Compound & Space group & System & Method & Remark & Surface energy γ [J/m2] \\
\hline
(102) Al1 As4 Cu1 Sn2 surface & I$\bar{4}$2m & - & r²SCAN & - & 0.72 \\
(110) In2 O7 Ti2 surface & Fd$\bar{3}$m & - & r²SCAN & perhaps lowered by a distortion & 1.04 \\
(103) Nb5 Si3 surface & I4/mcm & - & r²SCAN & - & 2.70 \\
Th3Ni3Sb4 & I-43d & (310) surface, no spin & r²SCAN & may be polar & 1.39 \\
(310) O8 P1 Sc2 V1 surface & I$\bar{4}$m2 & - & r²SCAN & - & 0.82 \\
NaLiHfZr3N6 & P3112 & (2-1-14) surface & GGA-PBEsol & - & 1.14 \\
(13$\bar{3}$) Hg3 S2 Se1 surface & Cc & - & r2SCAN+rVV10 & - & 0.35 \\
(111) Dy1 O4 U1 surface & I4$_{1}$/amd & - & r²SCAN & - & 0.83 \\
(1$\bar{3}$2) Ga5 Hf1 N7 Zn1 surface & P1 & - & r²SCAN & - & 1.87 \\
Ca2TiO4 & I4/mmm & (001) surface & r2SCAN+rVV10 & - & 1.24 \\
(0001) Bi3 Lu3 Zr2 surface & P6$_{3}$/mcm & - & r2SCAN+rVV10 & - & 1.36 \\
Y2Mn3Al9 & Cmcm & (100) surface & r²SCAN & - & 1.41 \\